Simulation summary

| Compound | Symmetry | Theory | RI (long-wavelength limit) | Electronic part of the relative permittivity (ε$_{el}$) | Refractive index at 589 nm | Long-wavelength birefringence | 589 nm birefringence | Abbe number V$_d$ |
|---|---|---|---|---|---|---|---|---|
| rhombohedral yttrium bismuth sulfide (Y$_3$BiS$_6$) | R$\bar{3}$ | r2SCAN+rVV10 shifted to the HSE06 gap | 2.55 | 6.53 | 2.76 | 0.040 | 0.051 | 9.4 |